First-principles data

According to DD-PBE0 on HSE06 geometries, Ga on Al's site next to Zr on Al's site in alpha-Al2O3 (R-3c) (charge 0, spin 1/2, about C1 symmetry, nucleus: Zr with 6 O at 2.00 to 2.19 Å, part of the defect and with the most spin) (remark: hardly checked against measurements for such a metal; this charge is never the stable one; the orbital term is left out, and may be large; the isotropic part lacks core polarization) has a ⁹¹Zr anisotropic hyperfine coupling constant b (A∥ = a + 2b) of 27.4 MHz.
According to r²SCAN with HSE06 band edges, P_O in Aurivillius-phase SrBi2Ta2O9 (Cmc2_1) (at the 8b Wyckoff position with 1 Ta nearest neighbours, average distance 1.89 Å) (remark: this method missed its lab check) has a most positive stable charge of 7 e and a lowest thermodynamically stable charge state of -1 e.
According to rev-vdW-DF2, one hafnium atom on an unsupported 1H-NbS2 monolayer with a pair of sulfur vacancies stacked directly above one another in the two faces (remark: the same calculation in r2SCAN+rVV10 missed its lab check; a lower state that displaces an atom of the sheet isn't counted) has an E_b at the lowest-energy site, relative to the free atom (positive = bound) of 7.27 eV, a formation energy at the most stable site, referenced to bulk Hf of -0.79 eV and an energy at the most stable site relative to an adatom on the pristine sheet of 0.45 eV.
According to optB86b-vdW, α-In2Se3-structured Al2Se3 bilayer, back to back with the fourfold sides outermost, AbBcA BaCcB → AbBcA CbAaC sliding (site order: bottom to top, uppercase = anion) (remark: the same calculation in r2SCAN+rVV10 missed its lab check; sensitive to the choice of valence shells) has a Frenkel–Kontorova width of a shear-type domain wall of 4.52 nm.
According to DFT-r2SCAN, Sc solute at the Σ19(116)[1-10] symmetric tilt GB in bcc Mo (interstitial segregant, 1.63 atoms/nm² of boundary) has a nearest-neighbour Sc–Mo spacing (minimum) of 2.73 Å, a Bader charge on the scandium solute of 1.55 e and a normal expansion relative to the clean grain boundary of 0.23 Å.
At the r²SCAN on HSE06 geometries level, Ge_Ga–Li_Ga in GaN (q = 0, S = 1/2, approximate Cs symmetry) shows a combined contribution of all gallium atoms to the net spin magnetisation of -0.02 electrons, a combined contribution of all germanium atoms to the net spin magnetisation of 0.00 electrons, a combined contribution of all lithium atoms to the net spin magnetisation of 0.02 electrons and a combined contribution of all nitrogen atoms to the net spin magnetisation of 1.00 electrons.
According to DFT-HSE06, Ga_Zr–N_O in m-ZrO2 (charge +3, spin 1/2, on the O site with 3 Zr at a mean 2.09 Å, about C1 symmetry, nucleus: O with 1 Ga at 1.91 Å and 3 Zr at 2.21 to 2.29 Å, 2.72 Å from the atom with the most spin) has a smallest-magnitude principal value of the ¹⁷O hyperfine tensor of 0.00 MHz, a ¹⁷O principal hyperfine coupling constant (middle by magnitude) of 0.17 MHz, a ¹⁷O HFC principal value A_ii (greatest in magnitude) of -7.04 MHz and a core correction A_1c to the ¹⁷O Fermi-contact hyperfine coupling of 1.73 MHz.
At the r²SCAN+rVV10 level, single Sc atom on suspended graphene with a hexavacancy (one C6 ring missing) whose 6 rim atoms are each saturated with one F (at the site where it adsorbs) (remark: the spin state depends on the k-mesh) shows a Hirshfeld magnetic moment of Sc of 0.00 μB and a net magnetic moment (spin) of 0.0 μB.
At the LAK ΔSCF on r²SCAN geometries level, an In atom (neighbours O at 2.08, 2.11, 2.13, 2.13, 2.38 and 2.41 Å; nearest metal Ga at 3.05 Å) in amorphous In-Ga-Zn-O (In:Ga:Zn = 2:3:1) (defect-free quenched configuration #5) (remark: not checked against measurements; a learned potential made the glass) shows an In 3d core-level shift (CLS) from the mean In binding energy in the pristine film of 0.03 eV.
According to B3LYP-D4/C-PCM, the fourth intermediate in the aqueous cleavage of the Ge-N bond of GeF3-NHGe(OH)3 (a cluster model of the oxidised surface of a nitride of Ge) by HF2⁻ (3 further explicit waters, etchant at 1 mol/L, associative path; at this point: adduct) has a Ge–N_LG distance (LG: leaving group) of 2.041 Å, a length of the new Ge-O bond of 1.892 Å and a ∠(new ligand–central atom–leaving group) of 91 degrees.
At the r²SCAN+rVV10 level, a shorted capacitor of polar (Pca21) ZrO2 (001) between W(110) electrodes (8 cation planes thick, bcc W strained to fit the film, abrupt single-domain model, polarization counted from cubic fluorite, with 1/2 O added and 1/2 H added for each outermost cation at its top interface, polarized away from the top interface, planes counted from the interface that the polarization points away from) (remark: not checked against measurements) shows a local density of states at the Fermi energy in cation plane 1 of 0.033 per eV per cation, a local density of states at the Fermi energy in cation plane 2 of 0.0017 per eV per cation, a local density of states at the Fermi energy in cation plane 3 of 0.00014 per eV per cation, a local density of states at the Fermi energy in cation plane 4 of 1.1e-05 per eV per cation, a local density of states at the Fermi energy in cation plane 5 of 4.9e-05 per eV per cation and a local density of states at the Fermi energy in cation plane 6 of 0.00056 per eV per cation.
At the DFT-PBEsol level, bismuth as a solute on the (111) face of Cu (Fm-3m) (Bi adatom at an hcp hollow site on the terrace, unreconstructed vicinal (557) surface, A-type steps, terrace width 12.4 Å, one Bi per 7.6 Å of step length) (remark: not checked against measurements; on a coarse k-mesh) shows an energy relative to the most stable adatom site on the terrace of 0.03 eV.
According to binary-encounter-Bethe (BEB) theory on G0W0 levels//ωB97X-D3(BJ), gaseous GeEt3Cl (name: chlorotriethylgermane) (remark: this method missed its lab check) has a maximum total electron-impact ionization cross section of 25.4 Å².
According to RPBE on r²SCAN geometries, Sb_Si in ZrSi2 (Cmcm) (most stable of the symmetry-inequivalent sites, chemical-potential limits from the pure elements or the onset of spontaneous vacancies, other compounds neglected) (remark: not checked against measurements) has a dissolution energy of Sb from bulk Sb (Zr-rich) of 0.08 eV and a dissolution energy of Sb from bulk Sb (Si-rich) of 0.91 eV.
At the transition-state theory with Eckart tunneling on ωB97M-V//ωB97X-D3(BJ) level, the protolysis of Ta(C5H5)(CO)4 with CH3OH in the gas phase, yielding Ta(CH3O)(CO)4 + CpH (remark: this method missed its lab check on rates) shows a base-10 logarithm of the high-pressure-limit probability of reaction per collision at 100 °C of -22.5, a base-10 logarithm of the high-pressure-limit probability of reaction per collision at 200 °C of -18.9, a base-10 logarithm of the high-pressure-limit probability of reaction per collision at 300 °C of -16.6 and a base-10 logarithm of the high-pressure-limit probability of reaction per collision at 400 °C of -14.9.
At the harmonic transition-state theory on RPBE//rev-vdW-DF2 level, the reaction Ni(iPr-amd)2* → Ni(iPr-amd)* + iPr-amd* on Al/Ni-terminated NiAl(110) precovered with 4.9 C2H5 per nm² (1.64 nm² cell, iPr-amd: N,N'-diisopropylacetamidinate) (remark: the barrier may be too high, as the path starts above the reactants' lowest state; may be too fast, as any rise to the separated fragments isn't counted; the reactant is unbound in this method, so this means little) shows a decadic logarithm of the forward rate coefficient in s⁻¹ at 200 °C of -29.5, a decadic logarithm of the forward rate coefficient in s⁻¹ at 300 °C of -22.2 and a decadic logarithm of the forward rate coefficient in s⁻¹ at 400 °C of -17.0.